* GaN(0001), with three F for every four top Ga atoms, recoil ejection of F from the surface, kick along the outward normal to the F atom, which has 1 F-Ga bond to the surface and is outermost, 1.05 nm² cell at 0 K: RPBE on r2SCAN geometries (remark: not checked against measurements) frozen-atom removal energy (to take neutral F far away with every atom frozen) 5.25 eV
* Ta transport along the (112̄3)/[11̄00] symmetric tilt grain boundary in hexagonal close-packed Ru: r²SCAN (remark: this method missed its lab check) segregation energy from its most stable site in bulk Ru (negative if bound) -0.84 eV
* Ni2Si in Pnma, Sc on Si's site: r²SCAN (remark: not checked against measurements) solution energy (against bulk Sc and bulk Si) 0.65 eV
* a-HfO₂-coated a-SiO₂, O atom (bonded to 1 H at 0.96 Å and 3 Hf at 2.21 to 2.62 Å; bonded to the added H; 1.7 Å into the amorphous HfO2 from the interface) at an O vacancy with added H (charge +3; 0.9 Å into the amorphous HfO2 from the interface) in a stack: HSE06 (remark: one small model of the interface; includes a wider rearrangement of the stack; atoms move off their sites; the passivant doesn't stay bonded at the defect) intrinsic-atomic-orbital (IAO) charge of O (ground state) -0.82 e
* fully strained AlAs epilayer on GaAs(001), Ga atom (bonded to 4 As at 2.46 Å; 7.8 Å into the GaAs from the interface) in a stack: HSE06 ΔSCF (remark: atoms' shifts narrowly missed their lab check; one small model of the interface) core-level Ga 2p binding-energy shift (relative to the mean line inside the GaAs) 0.00 eV
* cubic Si in No. 227, Se dopant on the Si lattice site at the Shockley partial with 30° between its line and Burgers vector, Burgers vector 1/6⟨112⟩, line along ⟨110⟩, glide plane (111), core structure: glide set, with its core atoms paired along the line, one defect per 15.4 Å of line: HSE06 on r2SCAN geometries (remark: the same calculation in r2SCAN missed its lab check) binding energy to the dislocation (positive if they attract, Fermi level 0.16 eV above the valence band) 0.24 eV, binding energy to the dislocation (positive if they attract, Fermi level 1.11 eV above the valence band) 1.08 eV
* Rh_3 on clean hexagonal La₂O₃(0001), best structure from the search, no reaction with the substrate: rev-vdW-DF2 (remark: the same calculation in r2SCAN+rVV10 missed its lab check) binding energy per atom against isolated adatoms (positive if bound) 0.85 eV, energy to detach one atom as an isolated adatom 1.51 eV, energy per atom relative to the bulk metal 2.59 eV, binding energy per atom against free atoms (positive if bound) 3.52 eV
* low-cristobalite SiO₂(101) carrying 4.9 single silanol (≡Si–OH) sites per nm², etch step (*O)SiF(CH3)2 + HF(g) → *OH + SiF2(CH3)2(g) (HF breaking the last Si-O back bond), 1.63 nm² surface cell: transition-state theory on HSE06-D3(BJ)//r2SCAN+rVV10 (remark: r2SCAN+rVV10 missed its lab check on barriers) log10 of the rate of crossing the barrier in s⁻¹ (from the gas at 1 Torr, per free site, 25 °C) -8.5, log10 of the rate of crossing the barrier in s⁻¹ (from the gas at 1 Torr, per free site, 250 °C) -3.7, log10 of the rate of crossing the barrier in s⁻¹ (from the gas at 1 Torr, per free site, 600 °C) -1.1, log10 of the rate constant of crossing the barrier in s⁻¹ (from the adsorbed state, 25 °C) -7.8, log10 of the rate constant of crossing the barrier in s⁻¹ (from the adsorbed state, 250 °C) 1.2, log10 of the rate constant of crossing the barrier in s⁻¹ (from the adsorbed state, 600 °C) 6.0
* bare (0001) surface of β-Si₃N₄, band of the rock of CH3 bonded to N (mixed with the antisymmetric deformation of CH3 bonded to N; the highest in wavenumber of 3 such; one mode per cell) at the reacting site after the step SiMe3(NMe2) → SiMe3* + NMe2*, cell area 1.5 nm²: r2SCAN+rVV10 (remark: the product may have lower forms) share of the named motion in the band 47 %
* MFM capacitor of o-phase (Pca21) Hf₀.₅Zr₀.₅O₂ (001) with its HfN(001) top and bottom electrodes shorted, thickness: 8 cation planes, alloy: ordered, electrodes: HfN (B1) strained to the film, model: abrupt single-domain, P reference: cubic fluorite: r2SCAN+rVV10 (remark: not checked against measurements; the film became distorted at an interface) out-of-plane polarization in the film's middle as a share of the bulk's 83 %
* freestanding Hf₀.₅Zr₀.₅O₂ membrane with (111) faces and 6 cation layers, derived from the polar oIII polymorph (Pca2_1), polar axis c, Hf and Zr in alternate planes, 1×2 cell, with 2 × (OH⁻ added on the positive face and H⁺ added on the negative face), doped with 1 Si for Hf per 91 Å² cell, dopants in the outermost cation layer at the polarization's positive face: LDA on r2SCAN+rVV10 geometries (remark: the same calculation in r2SCAN+rVV10 missed its lab check; includes a lasting rearrangement of the host) segregation energy from the film's middle (negative if favorable) -1.619 eV per Si
* hexagonal Hf in No. 194, Fe diffusion by exchange with a vacancy, on the Hf sublattice, in a pair with one Hf vacancy: RPBE on r2SCAN geometries (remark: not checked against measurements) migration barrier (within the (001) plane) 0.66 eV, upper bound on the migration barrier (in all three dimensions) 0.66 eV, top of the highest hop in which the guest moves (above the lowest guest-vacancy pair) 0.67 eV, solute-vacancy binding energy (positive if they attract) 0.05 eV
* orthorhombic ZrSi₂ in No. 63, freestanding nanowire (growth direction [001], diameter 0.59 nm), 6-atom Zr₂Si₄ repeat unit: PBEsol on rescaled r2SCAN geometries density of states at the Fermi level 1.10 states/(eV atom)
* a-InZnO (In:Zn = 1:1), In atom (bonded to 5 O at 2.08 to 2.19 Å), non-defective cell, melt-quench realization 5: LAK on r2SCAN geometries (remark: such values missed their lab check, which had only other elements; a learned potential made the glass) quadrupole coupling C_Q of ¹¹⁵In 175 MHz
* amorphous InGaZnO₄ with 6.9 OH groups/nm², N atom (in C4H12HfN2; bonded to 2 C and Hf, and to Ga of the surface) of the adsorbed product of the step O-H* + O-Hf(NMe2)3* → (O)2Hf(NMe2)2* + HNMe2 (earlier: Hf(NMe2)4 binds at O-H and loses NMe2 as HNMe2), θ = 0.86 nm⁻²: HSE06 ΔSCF on r2SCAN+rVV10 geometries (remark: not checked against measurements; one small patch, and a learned potential made the glass; the surface is metastable, as it has a lower form; the product may have lower forms) core-level N 1s binding-energy shift (relative to N bonded to 2 C and Hf in gaseous Hf(NMe2)4) 0.27 eV
* bare Co(0001), C atom (bonded to 2 H and 2 C; one of 2 alike) of intact adsorbed BuOH, coverage 1.19 per nm²: r2SCAN ΔSCF on r2SCAN+rVV10 geometries (remark: not checked against measurements; the hole is probably overscreened in this small cell) core-level C 1s binding-energy shift (relative to C bonded to 2 H and 2 C in gaseous BuOH, a mean over 2 such atoms, after adding the adsorbate-free surface's work function) -0.47 eV, final-state (screening) part of the C 1s shift (relative to C bonded to 2 H and 2 C in gaseous BuOH, a mean over 2 such atoms, after adding the adsorbate-free surface's work function) -1.93 eV
* splitting of surface-bound TiI₄ into surface-bound TiI₃ and one iodine adatom on the Si termination of C54-TiSi₂(111) precovered with N(CH₃)₂ at an areal density of 3.7 nm⁻², surface cell area 1.36 nm²: RPBE//rev-vdW-DF2 (remark: the surface itself rearranges; the layer rearranges into a higher form than its reference, and a lower one may exist) activation barrier from the adsorbed reactant 3.41 eV, energy of the transition state relative to the gas-phase reactant 3.47 eV
* o-HfO₂ in No. 29, Si–O defect pair (Si_Hf–Oᵢ), charge -1, spin 1/2, about C1 symmetry, nucleus: O with 3 Hf at 2.03 to 2.14 Å, 4.55 Å from the atom with the most spin: PBEsol on HSE06 geometries (remark: this charge is never the stable one; the electron may be partly the host's own) isotropic ¹⁷O hyperfine coupling a -3.91 MHz, axial ¹⁷O hyperfine coupling b (A∥ = a + 2b) -4.15 MHz, quadrupole coupling eQVzz/h of ¹⁷O 1.42 MHz, net spin on the atom (in its Voronoi cell) 0.025 electrons
* amorphous In-Ga-Zn-O (In:Ga:Zn = 1:2:1), O atom (bonded to 2 Ga and 1 Zn at 1.84 to 1.94 Å), non-defective cell, melt-quench realization 5: r2SCAN with semicore states (remark: such values missed their lab check; a learned potential made the glass) quadrupole coupling C_Q of ¹⁷O 6.09 MHz
* one Ta atom on free-standing pristine monolayer 1H-MoS2, at 6% biaxial tension: RPBE on r2SCAN+rVV10 geometries (remark: not checked against measurements; the top is a crossing of two electronic states) barrier to pass through the sheet from its deepest site 1.51 eV
* a-InZnO (In:Zn = 1:2), Zn atom (neighbours O at 1.95, 1.98, 2.03, 2.10 and 2.46 Å; nearest metal Zn at 2.70 Å), non-defective cell, melt-quench realization 3: LAK ΔSCF on r2SCAN geometries (remark: not checked against measurements; a learned potential made the glass) core-level Zn 2p binding-energy shift (relative to its element's mean in the defect-free film) 0.03 eV
* alpha-Al₂O₃ in No. 167, Tc on the Al site (Tc_Al), charge 0, spin 1, about C1 symmetry, nucleus: Al with 6 O at 1.85 to 1.98 Å, 3.51 Å from the atom with the most spin: HSE06 (remark: the isotropic part lacks core polarization) isotropic ²⁷Al hyperfine coupling a 5.56 MHz, axial ²⁷Al hyperfine coupling b (A∥ = a + 2b) 0.76 MHz
* amorphous In-Ga oxide (In:Ga = 1:1), O atom (bonded to 3 In and 1 Ga; 3.47 Å from the defect) at an O vacancy with one H 4.3 Å away (charge -1; as H on metal; the missing O was bonded to 1 In and 2 Ga; the metals nearest to the vacant site are Ga at 1.6 Å, Ga at 1.7 Å, In at 1.8 Å, Ga at 2.7 Å and Ga at 4.2 Å): HSE06 on r2SCAN geometries (remark: such values missed their lab check; a learned potential made the glass; metals trap two of the electrons, and in HSE06 such forms are almost never as stable as charge +1) quadrupole coupling C_Q of ¹⁷O -4.41 MHz
* amorphous In-Ga-Zn-O (In:Ga:Zn = 3:2:1), Ga atom (bonded to 4 O; 3.78 Å from the defect) at an O vacancy holding two H (charge +2; as one H on metal and a hydroxyl; the missing O was bonded to 1 In, 1 Ga and 1 Zn; nearest metals Zn at 1.9 Å, Ga at 1.9 Å, In at 2.3 Å, Ga at 3.3 Å and In at 3.7 Å): r²SCAN (remark: not checked against measurements; a learned potential made the glass; without the cell's charged background, about 0.2 eV higher per unit of positive charge; with the core hole its sign may differ) initial-state Ga 1s binding-energy shift (relative to its element's mean in the defect-free film) 0.41 eV, initial-state Ga 1s binding-energy shift (relative to the same atom without the defect) 0.02 eV
* aqueous conversion of [Ce(C3H6NO3)(H2O)6]²⁺ (capped square antiprismatic, doublet, ligand bound by 1 alcohol OH, 1 amine N and 1 carboxyl O, protonated at coordinated alcohol O) to [Ce(C3H6NO3)(H2O)5]²⁺ (dodecahedral, doublet, ligand bound by 1 alcohol OH, 1 amine N and 1 carboxyl O, protonated at coordinated alcohol O), balanced by liquid water; ligand, in any protonation state: L-serinate: PBE0-D3(BJ)/SMD//B3LYP-D4 with no outer waters (remark: not checked against measurements) standard Gibbs energy change at 25 °C -1.3 kJ/mol
* Ge dangling bond (backed by two O and one Ge) with B in place of the Ge near the interface of GeO2 on Ge(001) (model 2), 1.2 angstroms inside the GeO₂ (amorphous) from interface 1: HSE06 (remark: one site in one model; not checked against measurements) passivation reaction energy (negative if exothermic) exchanging atoms with α-rhombohedral B and Ge (Fermi level at mid-gap of Ge) -2.12 eV
* interstitial H atom near the interface of SiO₂ with GaN(11̄00), in GaN, 5.3 Å from interface 1, +1 charge state attached to 1 N, -1 charge state attached to 3 Ga: TASK (remark: one site in one model; one charge is only metastable; its depth differs with its charge; the same calculation in HSE06 missed its lab check) transition level above valence band of GaN (+1/0) 3.34 eV
* a-InGaO (In:Ga = 1:2), O atom (of those within 4 Å) whose 1s level changes most at interstitial H (charge -1): r²SCAN (remark: such values missed their lab check; a learned potential made the glass; some sites include a lasting rearrangement of the glass; most sites probably have a lower form) size of the quadrupole coupling C_Q of ¹⁷O (mean over the 4 sites where it's bonded to 2 In and 2 Ga) 2.58 MHz, size of the quadrupole coupling C_Q of ¹⁷O (mean over the 13 sites where it's bonded to 1 In and 2 Ga) 4.91 MHz
* isolated Co adatom on Al(111) whose top layer contains Pd at a fraction of 1/4: r2SCAN+rVV10 (remark: this method missed its lab check on metal adatoms; the adatom is metastable, as it's lower once it enters or rearranges the surface; functionals disagree on its spin; the added element's arrangement is assumed) adsorption energy from the free atom (negative if bound) -3.006 eV
* reaction Al(CH3CH(CH2)CH3)3* → Al(CH3CH(CH2)CH3)2* + CH3CH(CH2)CH3* on Al-terminated RuAl(100) precovered with 6.2 CO per nm², surface cell area 1.61 nm²: optB88-vdW//rev-vdW-DF2 (remark: the same calculation in rev-vdW-DF2 missed its lab check on clean surfaces' barriers; the layer rearranges into a higher form than its reference, and a lower one may exist; an adsorbed state may be short-lived; the barrier may be far too high, as the path may not begin at the reactant's lowest pose; only an estimate, as no saddle converged) activation barrier from the adsorbed reactant 1.32 eV
* H interstitial in amorphous In-Hf-Zn-O (In:Hf:Zn = 3:1:2), model 2 (145 atoms/cell), Fermi level at EC, reservoir ½H₂: HSE06 (relaxed in HSE06) (remark: a learned potential made the glass; not checked against measurements) formation energy at the most stable site (charge +1) -0.74 eV, formation energy at the most stable site (charge -1, counting only the hydride at -1) 0.60 eV, formation energy at the most stable site (charge -1, as a hydroxyl beside two trapped electrons) 0.42 eV
* the aqueous cleavage of the Si-O bond of Si(OSiH3)(OH)2-OSiH3 (a cluster model of SiO2) by OH⁻, no further explicit waters, etchant at 1 mol/L, associative path: PBE0-D3(BJ)/SMD//B3LYP-D4 (remark: this method missed its lab check; with so few waters the separated reactants lie too high, so the etchant seems too reactive) Gibbs energy of the reactant complex relative to the separated reactants (25 °C) -58.4 kJ/mol, Gibbs energy of the first transition state relative to the separated reactants (Si-O forms and H transfer, 25 °C) 4.3 kJ/mol, Gibbs energy of the intermediate relative to the separated reactants (adduct, 25 °C) -47.8 kJ/mol, Gibbs energy of the second transition state relative to the separated reactants (Si-O breaks, 25 °C) -24.2 kJ/mol, Gibbs energy of the product complex relative to the separated reactants (25 °C) -51.8 kJ/mol